Computed values

compound, case, functional, remark, result
aqueous cleavage of the Si-O bond of Si(OSi(OH)3)(OH)2-OSi(OH)3 (a cluster model of SiO2) by HF2⁻, "associative pathway, 3 additional explicit waters, etchant concentration 1 mol/L", PBE0-D3(BJ)/SMD//B3LYP-D4, this method missed its lab check; the change with temperature is unreliable, log10 of the per-bond transition state theory rate in s⁻¹ at 80 °C in 1 M etchant 5.5
hydrolytic cleavage of the silicon–oxygen bond of the SiO2 model compound Si(OH)3-OSi(OH)3 by H3O⁺ in aqueous acid, "1 further explicit water, etchant at 1 mol/L, associative path", PBE0-D3(BJ)/SMD//B3LYP-D4, "this method missed its lab check; the change with temperature is unreliable; with so few waters the separated reactants lie too high, so the etchant seems too reactive", log10 of the per-bond transition state theory rate in s⁻¹ at 80 °C in 1 M etchant -1.0; log10 of the per-bond transition state theory rate in s⁻¹ at 160 °C in 1 M etchant 0.2
Ge-N bond breaking by aqueous H3PO4 etchant on surface-oxidized Ge nitride (surface cluster model Ge(OH)3-NHGe(OH)3), "associative pathway, 3 additional explicit waters, etchant concentration 1 mol/L", PBE0-D3(BJ)/SMD//B3LYP-D4, this method missed its lab check; the change with temperature is unreliable, log10 of the per-bond transition state theory rate in s⁻¹ at 80 °C in 1 M etchant 9.7; log10 of the per-bond transition state theory rate in s⁻¹ at 160 °C in 1 M etchant 7.9
aqueous cleavage of the Si-O bond of Si(OCH3)2(CH2OC(O)(CH2CH2CH3))-OCH3 by OH⁻, "associative pathway, 3 additional explicit waters, etchant concentration 1 mol/L", r²SCAN-D4/SMD//B3LYP-D4, this method missed its lab check; the change with temperature is unreliable, log10 of the per-bond transition state theory rate in s⁻¹ at 80 °C in 1 M etchant 2.7
aqueous-phase reaction in which H2O2 oxidizes the Ge-H bond of a Ge(SiH3)3-H cluster used to model SiGe, "one-step oxidation, [etchant] = 1 M, 3 extra explicit H2O", LC-ωPBE-D3(BJ)/SMD//B3LYP-D4, "this method missed its lab check; the change with temperature is unreliable; B3LYP-D4 and ωB97M-V disagree, so the saddle may be misplaced; ωB97M-V's barriers for Ge and SiGe are far above those from measured etch rates", log10 of the per-bond transition state theory rate in s⁻¹ at 80 °C in 1 M etchant -15.7
the aqueous cleavage of the Si-O bond of Si(CH3)2(OH)-OSiH3 (a cluster model of a low-k organosilicate) by F⁻, "3 further explicit waters, etchant at 1 mol/L, associative path", r²SCAN-D4/SMD//B3LYP-D4, this method missed its lab check; the change with temperature is unreliable, log10 of the per-bond transition state theory rate in s⁻¹ at 80 °C in 1 M etchant 0.3
the aqueous cleavage of the Ge-Ge bond of Ge(GeH3)(SiH3)(OH)-GeH3 (a cluster model of SiGe) by water, "3 further explicit waters, in pure water, direct path with no adduct", LC-ωPBE-D3(BJ)/SMD//B3LYP-D4, this method missed its lab check; the change with temperature is unreliable; ωB97M-V's barriers for Ge and SiGe are far above those from measured etch rates, "log₁₀(k_TST/s⁻¹) per bond (pure H₂O, 80 °C) -11.8; log₁₀(k_TST/s⁻¹) per bond (pure H₂O, 160 °C) -8.8"
oxidation of the Si–H bond in SiHF2-H by peracetic acid in aqueous solution, "3 additional explicit water molecules, 1 M etchant, stepwise oxidation", ωB97M-V/C-PCM//B3LYP-D4, this method missed its lab check; the change with temperature is unreliable, log10 of the per-bond transition state theory rate in s⁻¹ at 80 °C in 1 M etchant -1.7
acid attack by aqueous H3O⁺ on the silicon nitride model cluster Si(OH)3-N(SiH3)2 with hydrolysis of its Si–N bond, "associative pathway, 3 additional explicit waters, etchant concentration 1 mol/L", r²SCAN-D4/SMD//B3LYP-D4, this method missed its lab check; the change with temperature is unreliable; ωB97M-V's Si-N barriers are far below those from measured etch rates, log10 of the per-bond transition state theory rate in s⁻¹ at 80 °C in 1 M etchant 0.5; log10 of the per-bond transition state theory rate in s⁻¹ at 160 °C in 1 M etchant 0.9
Y-O bond breaking by HF(aq) plus H3O⁺(aq) in Y2O3 modeled as an YCl2(H2O)-OY(OH)2(H2O) cluster, "3 additional explicit water molecules, 1 M preassociated etchant, incoming ligand binds to the metal first", r²SCAN-D4/SMD//B3LYP-D4, "this method missed its lab check; the change with temperature is unreliable; the metal has fewer neighbors than in many solids, so may react far more easily than its film; the metal may hold too few waters; ωB97M-V's barriers on metals are below measured ones; forms with a further bridge, which can be much lower, were left out", lg(k/s⁻¹) per bond from Eyring theory at 80 °C and c(preassociated etchant) = 1 mol/L 5.1
the aqueous cleavage of the Si-C bond of Si(CH3)3-CH3 (a cluster model of a low-k organosilicate) by water, "3 further explicit waters, in pure water, dissociative path", ωB97M-V/C-PCM//B3LYP-D4, this method missed its lab check; the change with temperature is unreliable, "log₁₀(k_TST/s⁻¹) per bond (pure H₂O, 80 °C) -22.4; log₁₀(k_TST/s⁻¹) per bond (pure H₂O, 160 °C) -17.1"
Ge-O bond breaking by F⁻(aq) in GeO2 modeled as a GeCl3-OGeH3 cluster, "associative pathway, 3 additional explicit waters, etchant concentration 1 mol/L", PBE0-D3(BJ)/SMD//B3LYP-D4, "this method missed its lab check; the change with temperature is unreliable; rough, as its top isn't a saddle", log10 of the per-bond transition state theory rate in s⁻¹ at 80 °C in 1 M etchant 4.4
H2SO4-mediated Ge–O bond scission in the GeO2 model cluster Ge(OH)3-OGe(OH)3 in water, "extra explicit H2O: 3, etchant: 1 mol/L, preassociated, mechanism: associative", ωB97M-V/C-PCM//B3LYP-D4, this method missed its lab check; the change with temperature is unreliable, lg(k/s⁻¹) per bond from Eyring theory at 80 °C and c(preassociated etchant) = 1 mol/L 5.9; lg(k/s⁻¹) per bond from Eyring theory at 160 °C and c(preassociated etchant) = 1 mol/L 5.0
HF-mediated Ga–P bond scission in the GaP model cluster Ga(OH)2(H2O)-PH2 in water, "1 further explicit water, etchant at 1 mol/L, a path on which the metal first binds the new group", DLPNO-CCSD(T)/CBS//B3LYP-D4 plus ωB97M-V/SMD solvation, "this method missed its lab check; the change with temperature is unreliable; the metal has fewer neighbors than in many solids, so may react far more easily than its film; the metal may hold too few waters; ωB97M-V's barriers on metals are below measured ones", log10 of the per-bond transition state theory rate in s⁻¹ at 80 °C in 1 M etchant 2.2
Si–O bond cleavage in Si(CH3)3-OSi(OH)3 (silylated oxide or low-k film cluster model) by HF2⁻ in aqueous solution, "associative pathway, 3 additional explicit waters, etchant concentration 1 mol/L", ωB97M-V/C-PCM//B3LYP-D4, this method missed its lab check; the change with temperature is unreliable, log10 of the per-bond transition state theory rate in s⁻¹ at 80 °C in 1 M etchant -2.1
Y-O bond breaking by F⁻(aq) in Y2O3 modeled as an YF2(H2O)-OY(OH)2(H2O) cluster, "3 added explicit waters, c(etchant) = 1 mol/L, via initial addition of the new group to the metal", r²SCAN-D4/SMD//B3LYP-D4, "this method missed its lab check; the change with temperature is unreliable; the metal has fewer neighbors than in many solids, so may react far more easily than its film; the metal may hold too few waters; ωB97M-V's barriers on metals are below measured ones; forms with a further bridge, which can be much lower, were left out", log10 of the per-bond transition state theory rate in s⁻¹ at 80 °C in 1 M etchant 6.9
oxidation of the Ge–Si bond in the SiGe cluster model Ge(SiH3)3-SiH3 by H2O2 in aqueous solution, "one-step oxidation, [etchant] = 1 M, 3 extra explicit H2O", ωB97M-V/C-PCM//B3LYP-D4, this method missed its lab check; the change with temperature is unreliable; ωB97M-V's barriers for Ge and SiGe are far above those from measured etch rates, log10 of the per-bond transition state theory rate in s⁻¹ at 80 °C in 1 M etchant -8.9
OH⁻ attack on the germanium model cluster GeH(GeH3)2-H in water with cleavage of the Ge–H bond, "adduct-free direct pathway, 1 M etchant, 6 added explicit waters", ωB97M-V/C-PCM//B3LYP-D4, this method missed its lab check; the change with temperature is unreliable; ωB97M-V's barriers for Ge and SiGe are far above those from measured etch rates, log10 of the per-bond transition state theory rate in s⁻¹ at 80 °C in 1 M etchant -7.2
the aqueous cleavage of the Si-O bond of Si(OH)3-OPO(OH)2 (a cluster model of phosphosilicate glass) by acid hydrolysis with H3O⁺, "3 further explicit waters, etchant at 1 mol/L, associative path", LC-ωPBE-D3(BJ)/SMD//B3LYP-D4, "this method missed its lab check; the change with temperature is unreliable; probably too high, as the hydronium must stay beside the bond", log10 of the per-bond transition state theory rate in s⁻¹ at 80 °C in 1 M etchant 2.6; log10 of the per-bond transition state theory rate in s⁻¹ at 160 °C in 1 M etchant 2.4
aqueous reaction of HF with Si(NH2)3–NHSiH3 (a molecular model of silicon nitride) to cleave the Si–N linkage, "associative pathway, 3 additional explicit waters, etchant concentration 1 mol/L", ωB97M-V/C-PCM//B3LYP-D4, "this method missed its lab check; the change with temperature is unreliable; probably overstates the barrier, as another protonated group would leave first; ωB97M-V's Si-N barriers are far below those from measured etch rates", log10 of the per-bond transition state theory rate in s⁻¹ at 80 °C in 1 M etchant 3.2
cleavage of the Si–Ge bond by aqueous HF2⁻ in the Si(GeH3)(OH)2-GeH3 cluster model of SiGe, "no further explicit waters, etchant at 1 mol/L, associative path", LC-ωPBE-D3(BJ)/SMD//B3LYP-D4, "this method missed its lab check; the change with temperature is unreliable; with so few waters the separated reactants lie too high, so the etchant seems too reactive; ωB97M-V's barriers for Ge and SiGe are far above those from measured etch rates", log10 of the per-bond transition state theory rate in s⁻¹ at 80 °C in 1 M etchant 5.3
Si-O bond breaking by F⁻(aq) in SiO2 modeled as a Si(OH)2F-OSi(OH)3 cluster, "associative pathway, 3 additional explicit waters, etchant concentration 1 mol/L", LC-ωPBE-D3(BJ)/SMD//B3LYP-D4, this method missed its lab check; the change with temperature is unreliable, log10 of the per-bond transition state theory rate in s⁻¹ at 80 °C in 1 M etchant 1.6
aqueous cleavage of the B-O bond of [B(OH)3-OH]⁻ by H2O2 (keeping its O-O bond), "3 extra explicit H2O, [etchant] = 1 M, dissociative mechanism", r²SCAN-D4/SMD//B3LYP-D4, this method missed its lab check; the change with temperature is unreliable, log10 of the per-bond transition state theory rate in s⁻¹ at 80 °C in 1 M etchant 6.7
aqueous Si–N cleavage of the Si(NHSiH3)F2-NHSiH3 cluster model of SiN_x with water as the reactant and H3PO4 as the promoter, "associative pathway, 3 additional explicit waters, etchant concentration 1 mol/L", LC-ωPBE-D3(BJ)/SMD//B3LYP-D4, this method missed its lab check; the change with temperature is unreliable; ωB97M-V's Si-N barriers are far below those from measured etch rates, log10 of the per-bond transition state theory rate in s⁻¹ at 80 °C in 1 M etchant 2.6; log10 of the per-bond transition state theory rate in s⁻¹ at 160 °C in 1 M etchant 4.6